DFT results

formula; symmetry; case; functional; remark; result
NbNi2In; P4/mmm; -; PBEsol+DMFT; -; "maximum long-time d-shell magnetic moment in the paramagnetic phase 0.170 μ_B; largest unscreened (instantaneous) d-shell local moment 1.753 μ_B; mass enhancement m*/m 1.284"
Y2CuAl; P4/mmm; -; PBEsol; -; cell volume per atom 21.4 Å³ per atom
IrNiCuAl; F-43m; lattice fixed to that of IrPtCuAl; HSEsol; -; computed VBM–CBM gap 0.00 eV
Sr2Cr3As2O2; I-4m2; -2% equibiaxial strain in (001); HSEsol; -; cell volume per atom 16.4 Å³ per atom
Ta3Co3Rh2; Amm2; -; PBEsol; -; cell volume per atom 13.7 Å³ per atom
VMoSe3Te; P3m1; -; TM; -; maximum local spin moment 0.934 μ_B
ScRhPdCd; F-43m; lattice fixed to that of ScRhNiCd; HISS; without LO-TO splitting; ω_max(Γ) 243 1/cm
KTlI2; R3m; +1.5% [11-20] uniaxial strain; WC; without LO-TO splitting; ω_max(Γ) 113 1/cm